Computed values

crystal & space group & case & functional & remark & result \\
\hline
HgZnCdSe₃ & Cc, #9 & -2% uniaxial strain along [010] & PET-OMat-S (machine-learned potential) & - & min. optical phonon freq. at Γ (imag. as negative) 27.44 cm-1 \\
ordered La₂Sc₂Se₀.₅S₀.₅ & C2/m, #12 & - & DFT-r2SCAN & - & mean distance between the scandium site and the 3 closest atoms 2.954 Å \\
Y₃Sc₂GaN₆ & Cmmm, #65 & - & DFT (LDA) & doubtful: it includes the strain energy of another functional's geometry & formation energy from the elements -1.71 eV per atom \\
BaSiSe₃ & C2/m, #12 & - & PET-MAD-S 1.6 (machine-learned potential) & - & formation energy from the elements -1.34 eV per atom \\
W₂RuNi & Pmm2, #25 & +2% uniaxial strain along [001] & DFT-r2SCAN & - & lattice parameter along the a axis 2.734 Å; cell length b 4.314 Å; c 4.773 Å; density ρ 15.56 g/cm^3; mean distance to the closest neighbouring atom 2.655 Å; smallest first-neighbour distance of tungsten 2.638 Å \\
NaScCdF₆ & P3, #143 & - & DFT (LDA) & - & cell volume per atom 10.4 Å3/atom \\
Fr₂MoAuI₆ & Fm-3m, #225 & - & DFT-r2SCAN & - & net magnetic moment μ 0.30 μB per atom \\
ZrTiBSe & R3m, #160 & - & DFT (LDA) & - & cell volume per atom 15.2 Å3/atom \\
AgAuSn₈ & C222, #21 & +2% biaxial strain in the (100) plane & DFT-r2SCAN & - & min. optical phonon freq. at Γ (imag. as negative) 30.80 cm-1 \\
Ta2CuRuNi2Ga2 & C222 & - & HISS & - & DOS near EF (about ±0.2 eV) 0.239 states/eV per atom \\
Sr₂Sb₂O₇ (strontium pyroantimonate) & Imma, #74 & -2.4% biaxial strain in the (001) plane & DFT-r2SCAN & - & maximum first-shell O–neighbour separation r_max 1.997 Å; out-of-plane strain normal to (001) 1.645 % \\
V₂GaC MAX phase & - & - & DFT-r2SCAN & - & ab-plane electron-phonon resistivity at room temperature 17.70 micro-ohm cm; c-axis ρe-ph at room temperature 42.66 micro-ohm cm; electron-phonon mass enhancement parameter λ 0.324; electron MFP at room temperature 5.718 nm \\
Ca₃PBrI₂ & Pm, #6 & - & DFT-r2SCAN & - & mh* (harmonic average over directions) 1.374 m_e \\
Sc₂OS₂ & Cmc2₁, #36 & - & DFT (LDA) & doubtful: it includes the strain energy of another functional's geometry & formation energy from the elements -2.78 eV per atom \\
BeMgZn2S4 & P-42m & -1.5% biaxial strain in the (100) plane, other dimensions held & DFT-PBEsol & without LO-TO splitting & highest-frequency Γ mode without LO–TO splitting 526 cm-1 \\
K2CaZnF6 & Fm-3m & - & DFT-r2SCAN & without LO-TO splitting & highest-frequency Γ mode without LO–TO splitting 525 cm-1 \\